Calculated properties

Sc₂Co₂Sn [C2/c, No. 15]; r2SCAN meta-GGA; magnitude of the Co spin magnetic moment with spin-orbit coupling: 1.23 μB